Calculated properties

At the DFT-r2SCAN level, a (101)-oriented surface of Ni2Ir (Immm) (slab: large) shows a r2SCAN E_ad(H2O) of -0.44 eV, a r2SCAN E_ad(NH3) of -0.99 eV and a r²SCAN relative adsorption energy ΔΔE_ads(H2O − NH3) of 0.55 eV.
According to DFT-r2SCAN, a (001)-oriented surface of Co15IrPt56 (Cm) (slab: large) has a r2SCAN E_ad(H2O) of -0.68 eV, a r2SCAN E_ad(NH3) of -1.51 eV and a r²SCAN relative adsorption energy ΔΔE_ads(H2O − NH3) of 0.83 eV.
According to DFT-r2SCAN, a (112)-oriented surface of CuSiP2 (I-42d) (slab: large) has a r2SCAN E_ad(H2O) of -0.33 eV.
According to DFT-r2SCAN, a (100)-oriented surface of SrCa2SiO5 (I4/mcm) has a r2SCAN E_ad(H2O) of -0.97 eV.
At the DFT-r2SCAN level, the (001) surface of CaCu3Pt2Ru2O12 (Pmmn) (slab: large) shows a r2SCAN E_ad(H2O) of -1.12 eV, a r2SCAN E_ad(NH3) of -1.59 eV and a r²SCAN relative adsorption energy ΔΔE_ads(H2O − NH3) of 0.47 eV.
At the DFT-r2SCAN level, the (001) surface of Mo6GaSi11 (P21/m) (slab: large) shows a r2SCAN E_ad(H2O) of -1.00 eV, a r2SCAN E_ad(NH3) of -1.38 eV and a r²SCAN relative adsorption energy ΔΔE_ads(H2O − NH3) of 0.38 eV.
At the DFT-r2SCAN level, a (011)-oriented surface of Cu6PtO8 (Immm) (slab: large) shows a r2SCAN E_ad(H2O) of -1.38 eV, a r2SCAN E_ad(NH3) of -2.03 eV and a r²SCAN relative adsorption energy ΔΔE_ads(H2O − NH3) of 0.65 eV.
At the DFT-r2SCAN level, YRh2Si (P6_3/mmc) (slab: large) shows a r2SCAN E_ad(H2O) of -1.10 eV, a r2SCAN E_ad(NH3) of -1.13 eV and a r²SCAN relative adsorption energy ΔΔE_ads(H2O − NH3) of 0.030 eV.
According to DFT-r2SCAN, the (110) surface of IrO2 (Pbcn) (slab: large) has a r2SCAN E_ad(H2O) of -1.85 eV, a r2SCAN E_ad(NH3) of -2.38 eV and a r²SCAN relative adsorption energy ΔΔE_ads(H2O − NH3) of 0.53 eV.
At the DFT-r2SCAN level, a (210)-oriented surface of CoIrSi (Pnma) (slab: large) shows a r2SCAN E_ad(H2O) of -0.65 eV, a r2SCAN E_ad(NH3) of -1.03 eV and a r²SCAN relative adsorption energy ΔΔE_ads(H2O − NH3) of 0.39 eV.
According to DFT-r2SCAN, a (001)-oriented surface of IrPt (P4/nmm) has a r2SCAN E_ad(H2O) of -0.43 eV.
At the DFT-r2SCAN level, a (311)-oriented surface of Co24OsPt23 (Cm) shows a r2SCAN E_ad(H2O) of -0.54 eV, a r2SCAN E_ad(NH3) of -1.21 eV and a r²SCAN relative adsorption energy ΔΔE_ads(H2O − NH3) of 0.66 eV.
At the DFT-r2SCAN level, a (001)-oriented surface of Ni16Ge14BAs (Pm) (slab: large) shows a r2SCAN E_ad(H2O) of -0.55 eV, a r2SCAN E_ad(NH3) of -0.95 eV and a r²SCAN relative adsorption energy ΔΔE_ads(H2O − NH3) of 0.40 eV.
At the DFT-r2SCAN level, a (11-1)-oriented surface of NiPtSi2 (P2_1/m) (slab: large) shows a r2SCAN E_ad(H2O) of -0.57 eV.